Simulation summary

Crystal; Space group; Method; Result
NdIr3B2; P6/mmm; r²SCAN; "EFG Vzz (B) -0.25 ×10²¹ V/m²; asymmetry parameter of the electric field gradient at B 0.00; magnitude of e²qQ/h at the B site 0.243 MHz; max. NQR freq. (B) 0.122 MHz"
Cu2ZrSi; Cmcm; r²SCAN; "ε″ (interband, 0.5 eV) 20; ε″ (interband, 0.75 eV) 30; ε″ (interband, 1 eV) 31; ε″ (interband, 1.25 eV) 25; ε″ (interband, 1.5 eV) 27; ε″ (interband, 2 eV) 22"